Simulation summary

We ran transition-state theory on rev-vdW-DF2//r2SCAN+rVV10 on the reaction Hf(NMe2)4 → Hf(NMe2)3* + NMe2* (Hf(NMe2)4 = tetrakis(dimethylamido)hafnium) at a full inhibitor layer of butanethiol (bound by BuSH → C4H9S* + ½ H2; 6.1 per nm²) on clean Cu(111) (1.48 nm² cell, gas at 10 Pa) (remark: not checked against measurements; a surface atom is drawn up, over an unknown barrier; from a constrained structure, not a true saddle; its electronic state is in doubt; with estimated vibrations) and found that its log10 of the rate constant of the reaction from the adsorbed state in s⁻¹ (250 °C) is -27.2.

We ran r2SCAN+rVV10 on a regular Al-O bond near the interface of Al2O3 on Ga-terminated GaAs(001) (1.2 Å into the amorphous Al2O3 from interface 1, the upper cation-terminated (001) face of GaAs against Al2O3, total charge 0, reaction: Al-O + HF → Al-F + H-O) (remark: one path at one site in one model; the bonds that change differ from those named; may include a change elsewhere in the stack; the start is hardly a minimum; not checked against measurements) and found that its forward barrier is 0.02 eV and its reaction energy (final less initial state) is -1.53 eV.

We ran r2SCAN + Kubo-Greenwood on PBEsol geometries on ScSi (amorphous) (melt-quenched, atoms at rest) (remark: this method missed its lab check on glasses; a learned potential made the glass) and found that its residual resistivity is 239 μΩ cm.

When an isolated Xe⁰–Bi⁰ atom pair (lowest electronic state found, relative to the separate atoms) is calculated with scalar-relativistic CCSD(T) (remark: not checked against measurements; lacks spin-orbit coupling, which matters here), the interaction energy (2 Å apart) is 11.74 eV, the interaction energy (2.2 Å apart) is 6.274 eV, the interaction energy (2.4 Å apart) is 3.554 eV, the interaction energy (2.6 Å apart) is 2.249 eV, the interaction energy (2.8 Å apart) is 1.653 eV and the interaction energy (3 Å apart) is 0.940 eV.

When an isolated S⁰–Cd⁰ atom pair (lowest electronic state found) is calculated with scalar-relativistic r2SCAN, the highest occupied orbital energy (2 Å apart) is -5.70 eV and the highest occupied orbital energy (2.2 Å apart) is -5.47 eV.

When an O atom (bonded to 2 In and 1 Ga at 1.80 to 2.21 Å) in amorphous indium gallium zinc oxide with an atomic ratio of In:Ga:Zn = 2:1:1 (defect-free, quenched sample 5) is calculated with r2SCAN (remark: such values missed their lab check; a learned potential made the glass), the quadrupole coupling C_Q of ¹⁷O is 5.09 MHz and the field-gradient asymmetry η is 0.58.

When the oxidative attack of the HO2⁻ ion in water on the Si–Si bond of Si(OH)F-Si at a (100)-type edge of the hydrogen-terminated Si10 cage model of silicon (3 further explicit waters, etchant at 1 mol/L, multistep oxidation) is calculated with ωB97M-V/SMD//B3LYP-D4 (remark: this method missed its lab check; no saddle was found, so a constrained structure stands in for it), the Gibbs energy of the first transition state relative to the separated reactants (Si-O forms, 25 °C) is 14.4 kJ/mol.

When a substitutional nitrogen impurity (N_O) in amorphous In-Ga-Zn-O of composition In:Ga:Zn = 2:1:3 (at an O site originally bonded to Zn at 1.85 Å, Zn at 2.10 Å, In at 2.15 Å, Fermi level at the conduction band minimum, against ½N2 and ½O2) is calculated with HSE06 (remark: a learned potential made the glass; not checked against measurements, and a related check on crystals missed; a single hole may be bound too weakly; one site in one model), the formation energy (charge 0) is 4.60 eV.

When gas-phase SiF⁺ production via e⁻ + Si(SiH3)F → SiF⁺ + SiH3 + 2e⁻ is calculated with PBE0-D3(BJ)//ωB97X-D3(BJ) (remark: not checked against measurements), the thermochemical threshold energy at 0 K is 9.87 eV.

When W_Mo at the 71° mixed 1/2⟨111⟩ dislocation in Mo (space group Im-3m, No. 229) (Burgers vector 1/2⟨111⟩, line along ⟨111⟩, glide plane (110), one defect per 8.1 Å of line) is calculated with PBEsol (remark: the same calculation in r2SCAN missed its lab check in other metals; only the best place tried, as it's hardly bound or is repelled), the binding energy to the dislocation (positive if they attract) is -0.01 eV.

When the aqueous cleavage of the Si-Si bond of SiH(OSiH3)(SiH3)-SiH3 (a cluster model of silicon's native oxide) by F⁻ (3 further explicit waters, etchant at 1 mol/L, associative path) is calculated with ωB97M-V/SMD//B3LYP-D4 (remark: this method missed its lab check), the electronic energy of the reactant complex relative to the separated reactants is -42.4 kJ/mol, the electronic energy of the first intermediate relative to the separated reactants (adduct) is -43.6 kJ/mol, the electronic energy of the second intermediate relative to the separated reactants (with the bond broken and a new group on the center) is -8.6 kJ/mol, the electronic energy of the third intermediate relative to the separated reactants (with the bond broken and a new group on the center) is -9.4 kJ/mol, the electronic energy of the fourth transition state relative to the separated reactants (H transfer) is 4.2 kJ/mol and the electronic energy of the product complex relative to the separated reactants is -144.6 kJ/mol.

We ran r2SCAN on Si at an Cu site in a-Cu50Ta50 (mean over sites) (remark: not checked against measurements; a learned potential made the glass; only 2 sites gave a value; sites were chosen for an easy hop of the host's atom) and found that its binding energy to a neighbouring Cu vacancy (positive if they attract) is 0.25 eV and its barrier to hop into a neighbouring Cu vacancy is 0.94 eV.

When the Si–Mg complex (Si_Hf–Mg_Hf) in ferroelectric orthorhombic HfO2 (in its lowest form at each charge) is calculated with DD-r2SCAN (remark: not checked against measurements), the relaxation volume (charge -2, Fermi level at the valence band top) is -2.1 Å³, the relaxation volume (charge -2, Fermi level at the conduction band bottom) is -5.8 Å³, the slope of the formation energy with tensile biaxial strain in the (001) plane (charge -2, Fermi level at the valence band top) is 128 meV/% and the slope of the formation energy with tensile strain under uniaxial stress along [100] (charge -2, Fermi level at the valence band top) is 47 meV/%.

We ran HISS on interstitial H in amorphous InGaZnO4 (168-atom sample no. 1) (remark: a learned potential made the glass; not checked against measurements) and found that its transition level below conduction band (+1/-1, between each charge's most stable site, counting only the hydride at -1) is -0.51 eV and its transition level below conduction band (+1/-1, between each charge's most stable site) is -0.26 eV.

We ran LDA on Hf0.5Zr0.5O2:(Y,Ta) in the polar Pca2₁ phase, on 3.12% and 3.12% of cation sites respectively (stress-free, one quasi-random Hf15Zr15YTaO64 cell) (remark: not checked against measurements) and found that its mean optical permittivity is 5.33.

When Al- and F-doped o-ZrO2 (Pca2₁), Al on 12.5% of cation sites and F on 6.25% of anion sites (stress-free, one quasi-random Zr28Al4O60F4 cell, uniform polarization reversal through the tetragonal structure) is calculated with HSE06 on r2SCAN+rVV10 geometries (remark: the polar phase is strongly distorted; a more distorted form of the stress-free polar phase is lower), the theoretical band gap (at the transition state) is 5.69 eV.